DFT results

With r2SCAN+rVV10, we obtain for tetragonal NaInSnSe4 (I-4, No. 82) an absolute value of the nuclear quadrupole coupling constant of indium of 56.2 MHz, a highest In NQR frequency of 9.37 MHz, a tin electric field gradient (Vzz) of 9.04 ×10²¹ V/m², an asymmetry parameter of the electric field gradient at Sn of 0.00, a selenium electric field gradient (Vzz) of -29.1 ×10²¹ V/m² and an asymmetry parameter of the electric field gradient at Se of 0.82.

With r2SCAN, we obtain for tetragonal V5Mo4Fe (P4/mmm, No. 123) a max. atomic-sphere spin moment ms of 2.46 μ_B.

Calculations on orthorhombic K3InAs2 (Ibam, No. 72) with r2SCAN+rVV10 yield an E_form of -0.60 eV atom⁻¹.

With r2SCAN+rVV10, we obtain for PtN2S2 (C2/m) a hole DOS effective mass of 14 m_0, a valence-band effective DOS at 300 K of 1.3e+21 cm⁻³ and an energy spacing of the two uppermost valence bands of 0.04 eV.

Calculations on tetragonal LaY2Ni2B2N3 (I4/mmm, No. 139) with r2SCAN yield a D(EF) of 0.30 per eV per atom.

With r2SCAN, we obtain for MnFePd3 (C2/m) a n(Mn 3d) per atom summed over filled states of 5.4, an occupied Mn 3d band center relative to the Fermi level of -3.47 eV, a n(Fe 3d) per atom summed over filled states of 6.4, an occupied Fe 3d band center relative to the Fermi level of -3.66 eV, a n(Pd 4d) per atom summed over filled states of 9.4 and an occupied Pd 4d band center relative to the Fermi level of -3.21 eV.

Calculations on La2Mg6Ga3 (P-62m) with r2SCAN yield a R(450 nm) of 55 %, a R(550 nm) of 58 %, a R(633 nm) of 60 % and a R(650 nm) of 60 %.

With r2SCAN+rVV10, we obtain for Sb2Se (P2/m) a width of the photon-energy range with hyperbolic dispersion of 0.00 eV and an average imaginary part of the interband relative permittivity (800–2500 nm) of 64.

Calculations on monoclinic Tl2Mn2ZrS4 (C2/m, No. 12) with r2SCAN yield a density of states at the Fermi energy including spin-orbit interaction of 0.26 per eV per atom.

Calculations on tetragonal Y2RuIn8 (P4/mmm, No. 123) with r2SCAN yield an average volume per atom of 23.5 Å^3/atom.

With r2SCAN, we obtain for monoclinic Sc6GaAs2Se3 (C2/m, No. 12) a minimum Sc–Ga interatomic distance of 2.68 Å, a minimum Sc–As interatomic distance of 2.69 Å and a minimum Sc–Se interatomic distance of 2.77 Å.

With r2SCAN, we obtain for orthorhombic RhCu5Zn2 (Pbam, No. 55) an unscreened Drude plasma energy of 4.84 eV, a lowest of the three principal unscreened plasma energies of 4.08 eV, a first (lowest) plasmon energy of 10.86 eV, a Q_LSP (−ε′/ε″) at 633 nm of 0.32, a solar energy absorption of an opaque layer of 31 % and a luminous transmittance of a 10 nm thick film of 21 %.

Calculations on monoclinic Co2Mn3Cr3O16 (Cm, No. 8) with HSE06 yield a calculated band-gap energy of 0.08 eV.

With r2SCAN, we obtain for cubic MgCoIrAl (F-43m, No. 216) a rigidity modulus of 94.6 GPa, an E of 234 GPa, a negative ratio of transverse to axial strain of 0.24, a density of 9.32 g cm⁻³, a bulk modulus under hydrostatic loading of 149 GPa and an AU of 0.29.

With r2SCAN, we obtain for trigonal Y3HfAl8 (P3m1, No. 156) an absorptive part of the interband relative permittivity at 3 eV of 20 and an absorptive part of the interband relative permittivity at 5 eV of 8.6.

With r2SCAN, we obtain for CaCu2P4 (Fddd) a nearest-neighbour P–P distance of 2.16 Å, a minimum Cu–P interatomic distance of 2.31 Å and a minimum Ca–P interatomic distance of 3.00 Å.

Calculations on orthorhombic Th2TiN4 (Cmce, No. 64) with HSE06 yield a calculated band-gap energy of 1.19 eV.

With r2SCAN, we obtain for orthorhombic RbLiAmO3 (Cmcm, No. 63) a modulus of the Am atomic spin moment with SO coupling of 4.53 μ_B and a total spin moment M_spin with spin–orbit coupling (SOC) of 4.84 μB per formula unit.

Calculations on orthorhombic Ca4Rh (Cmce, No. 64) with r2SCAN+rVV10 yield an average volume per atom of 35.1 Å^3/atom.

With r2SCAN, we obtain for orthorhombic ZrTiGa2 (Pmmm, No. 47) a zirconium 4d density of states at the Fermi energy per eV per zirconium atom of 0.73, a titanium 3d density of states at the Fermi energy per eV per titanium atom of 1.09, a gallium 4s density of states at the Fermi energy per eV per gallium atom of 0.029 and a gallium 4p density of states at the Fermi energy per eV per gallium atom of 0.17.

Calculations on monoclinic Sr2AuZnN (P21/m, No. 11) with r2SCAN yield a density of states at the Fermi energy including spin-orbit interaction of 0.36 per eV per atom.

With HSE06, we obtain for C13H11Cl2CuN3OS (P-1) a calculated band-gap energy of 2.25 eV.

With r2SCAN+rVV10, we obtain for tetragonal GeS (I4/m, No. 87) a minimum Ge–S interatomic distance of 2.38 Å.

Calculations on rhombohedral Na2TlPbCl6 (R3, No. 146) with r2SCAN+rVV10 yield an in-plane electron effective mass m*ab of 7.0 m_0 and an electron effective mass along [001] of 46 m_0.

Calculations on monoclinic Zr2Se3 (C2/m, No. 12) with r2SCAN yield a stiffness coefficient c44 of 47.3 GPa, a stiffness coefficient c55 of 53.0 GPa, a stiffness coefficient c66 of 45.4 GPa, a stiffness coefficient c15 of -22.3 GPa, a stiffness coefficient c25 of 19.8 GPa and a stiffness coefficient c35 of -4.9 GPa.

With r2SCAN, we obtain for monoclinic Ca3HfSi2O9 (P21/c, No. 14) a stiffness coefficient c11 of 212 GPa, a stiffness coefficient c12 of 81.7 GPa, a stiffness coefficient c13 of 70.6 GPa, a stiffness coefficient c22 of 173 GPa, a stiffness coefficient c23 of 77.0 GPa and a stiffness coefficient c33 of 198 GPa.

With r2SCAN, we obtain for hexagonal Hf9W4Se (P63/mmc, No. 194) a stiffness coefficient c11 of 201 GPa, a stiffness coefficient c12 of 99.7 GPa, a stiffness coefficient c13 of 106 GPa, a stiffness coefficient c33 of 253 GPa and a stiffness coefficient c44 of 80.7 GPa.

Calculations on monoclinic CsKFe2S4 (C2, No. 5) with r2SCAN+rVV10 yield an absolute value of the nuclear quadrupole coupling constant of potassium of 1.02 MHz and a highest K NQR frequency of 0.572 MHz.

With HSE06, we obtain for monoclinic Ag2TcO2F4 (C2/m, No. 12) a calculated minimum vertical gap between the valence and conduction bands of 2.12 eV.

Calculations on orthorhombic Mg8In3Ga2 (Cmmm, No. 65) with r2SCAN yield a CIELAB lightness L* of 85, a color coordinate a* of -2, a colour coordinate b* of -5 and a C* of 5.

With HSE06, we obtain for monoclinic RbAuGeS3 (C2/m, No. 12) a calculated minimum vertical gap between the valence and conduction bands of 2.68 eV, a calculated band gap with SOC of 2.41 eV and a calculated spin-orbit-corrected direct band-gap energy of 2.65 eV.

With r2SCAN, we obtain for cubic Laves phase DyAl2 an ε′(633 nm) of 4.4 and an imaginary part of the dielectric function at 633 nm of 38.